DFT results

Compound & Symmetry & Case & Theory & Remark & Energy of substitution [eV] \\
\hline
L12 Pt3Sn & Pm-3m & Ge substituting for Pt, 1 in 24 & PET-OMat-S (machine-learned potential) & - & 1.1 \\
HfZrGe2As2 & P4mm, #99 & Sb(As) center (5-fold site), on 1 of 8 sublattice sites & r2SCAN+rVV10+SOC & - & 0.8 \\
WRh3 & P63/mmc, #194 & Mo(W) center, on 1 of 6 sublattice sites & SOGGA & doubtful: it includes the strain energy of another functional's geometry & 0.1 \\
Mn2Co21B6 & Fm-3m & Al substituting for B, 1 in 6 & r2SCAN+rVV10 & doubtful: it includes the strain energy of another functional's geometry & 2.2 \\
Nb6MoSn & Pm-3, #200 & As(Sn) center, on 1 of 4 sublattice sites & PET-OMAD-S (machine-learned potential) & - & -0.8 \\
delafossite silver indium oxide & R-3m, #166 & Cr(In) center, on 1 of 7 sublattice sites & DFT (r2SCAN) & - & -1.4 \\
TiPd2 & I4/mmm, #139 & Ge(Pd) center, on 1 of 18 sublattice sites & DFT-PBEsol & - & -0.8 \\
SrCu2SnSb2 & P-3m1, #164 & Ge(Sb) center, on 1 of 8 sublattice sites & DFT-PBEsol & - & 0.4 \\
HfSn3S7Te & P3m1 & Sc substituting for Hf, 1 in 4 & r2SCAN+D3(BJ) & - & 0.4 \\
Cu2HfSe3 & P-1, #2 & Cl(Se) center (next to 3 Cu and 3 Hf), on 1 of 12 sublattice sites & DFT-PBEsol & - & 0.8 \\
karrooite (magnesium dititanate) & Cmcm, #63 & Si(O) center (next to 2 Mg and 2 Ti), on 1 of 30 sublattice sites & DFT (r2SCAN) & - & 10.8 \\
lead dioxide & Pnma, #62 & Pd(Pb) center, on 1 of 8 sublattice sites & r2SCAN+SOC & doubtful: it includes the strain energy of another functional's geometry & 1.6 \\
Hf5Te4 & I4/m, #87 & W(Hf) center (13-fold site), on 1 of 15 sublattice sites & DFT (LDA) & doubtful: it includes the strain energy of another functional's geometry & 2.0 \\
AgCu4Bi & F-43m, #216 & Mg(Ag) center, on 1 of 4 sublattice sites & DFT (r2SCAN) & - & -0.8 \\
WAlO4 & C2/m & Bi substituting for W, 1 in 8 & DFT-PBEsol & - & 5.2 \\
Sr2PdCu3Sn4 & C222, #21 & Ca(Sr) center, on 1 of 6 sublattice sites & DFT-PBEsol & - & 0.2 \\
ZrTiZnGa & I-4m2 & Nb substituting for Zr, 1 in 8 & MACE-MPA-0 (machine-learned potential) & - & 0.3 \\
Mo2GaC MAX phase & - & Cr(Ga) center, on 1 of 8 sublattice sites & hybrid DFT (HSE06) & - & 1.0 \\
TlGeI3 & Pnma, #62 & Mg(Tl) center, on 1 of 8 sublattice sites & hybrid DFT (HSE06) & - & 0.6 \\
SrNiSi3 & I4mm & Ge substituting for Si (5-fold site), 1 in 27 & hybrid DFT (HSE06) & doubtful: it includes the strain energy of another functional's geometry & 0.0 \\
ScTe & P6$_3$/mmc & sodium-on-scandium substitution, sublattice concentration 1/16 & r2SCAN+rVV10 & - & 0.0 \\
ZrNbV4 & F-43m & Mn substituting for V, 1 in 16 & PET-OMat-S (machine-learned potential) & - & -0.9 \\
C15 NbCr2 & Fd-3m & Cd substituting for Nb, 1 in 8 & DFT (r2SCAN) & - & 1.2 \\
Fr2CrSe2 & Ibam, #72 & Li(Cr) center, on 1 of 6 sublattice sites & DFT (r2SCAN) & doubtful: it includes the strain energy of another functional's geometry & -1.6 \\